Calculations on a single Mo adatom on Cu(111) with In in a quarter of its top layer with DFT (PBEsol) (remark: the same calculation in r2SCAN+rVV10 missed its lab check on metal adatoms; functionals disagree on its spin; the added element's arrangement is assumed) yield an atomic adsorption energy with respect to the isolated atom (negative means binding) of -3.428 eV.
Calculations on an isolated Mo adatom on W(110) with 25% Co in the top layer with RPBE (remark: the same calculation in r2SCAN+rVV10 missed its lab check on metal adatoms; the added element's arrangement is assumed) yield an atomic adsorption energy with respect to the isolated atom (negative means binding) of -5.147 eV.
With RPBE, we obtain for a single Ge adatom on Mo(110) (remark: not checked against measurements) an atomic adsorption energy with respect to the isolated atom (negative means binding) of -4.492 eV.
With RPBE, we obtain for an isolated Cu adatom on Co(0001) with 25% Ru in the top layer (remark: the same calculation in r2SCAN+rVV10 missed its lab check on metal adatoms; the added element's arrangement is assumed) an atomic adsorption energy with respect to the isolated atom (negative means binding) of -2.596 eV.